Simulation summary

[ωB97X-D3(BJ)] gaseous Sn(iPr)(NMe2)⁻, doublet, anion of: (dimethylamido)(isopropyl)tin: r(Sn-C) (center to ligand) = 2.248 Å, r(Sn-N) = 2.143 Å, carbon–tin–nitrogen angle = 93 deg
[ωB97X-D3(BJ)] gaseous Sn(tBu)⁻, triplet, anion of: (tert-butyl)tin: r(Sn-C) (center to ligand) = 2.274 Å
[ωB97X-D3(BJ)] gaseous SnMe3(SiH3), name: trimethyl(silyl)tin: r(Sn-C) (center to ligand) = 2.137 Å, r(Sn-Si) = 2.539 Å, angle subtended at Sn by two C atoms = 109 deg, carbon–tin–silicon angle = 110 deg
[PBE0-D3(BJ)] gaseous SnPhCl3: R(Sn-C), central atom-ligand = 2.105 Å, R(Sn-Cl), central atom-ligand = 2.311 Å, IAO partial charge of the central Sn atom = 1.27 e, atoms-in-molecules (AIM) charge of the central Sn atom = 1.94 e
[ωB97X-D3(BJ)] gas-phase formation of Sn(CH3)Cl and Al(CH3)2Cl from SnCl2 and Al(CH3)3 via ligand exchange: distance between the newly bonded Sn and C atoms in the first product = 2.16 Å, Sn–C Mayer bond order in the first product (new bond) = 1.05, Hirshfeld charge of Sn in the first product = 0.42 e, length of the newly formed Al–Cl bond in the second product = 2.11 Å, MBO(Al–Cl) for the new bond in the second product = 1.14, Hirshfeld (stockholder) charge on the second product's Al atom = 0.58 e
[ωB97X-D3(BJ)] gaseous SnMe(NMe2)2⁻, singlet, anion of: bis(dimethylamido)(methyl)tin: r(Sn-C) (center to ligand) = 2.217 Å, r(Sn-N) (center to ligand) = 2.142 Å, smallest C–Sn–N bond angle = 94 deg, widest C–Sn–N angle = 95 deg, angle subtended at Sn by two N atoms = 99 deg
[ωB97X-D3(BJ)] gaseous SnMe2(SiH3)⁺, singlet, cation of: dimethyl(silyl)tin: r(Sn-C) (center to ligand) = 2.102 Å, r(Sn-Si) = 2.554 Å, angle subtended at Sn by two C atoms = 114 deg, smallest C–Sn–Si bond angle = 123 deg, widest C–Sn–Si angle = 124 deg